- amorphous InGaZnO4, O atom (bonded to 1 In and 2 Ga; 1.71 Å from the defect) at interstitial H (charge -1; as a hydroxyl; nearest metals Zn at 2.5 Å, Ga at 2.6 Å, Ga at 2.6 Å, Zn at 2.7 Å and In at 3.0 Å): LAK on r2SCAN geometries (remark: such values missed their lab check; a learned potential made the glass; it may ionize in a larger cell; metals trap two of the electrons, and in HSE06 such forms are almost never as stable as charge +1; includes a lasting rearrangement of the glass) ¹⁷O quadrupole coupling constant (C_Q) -4.57 MHz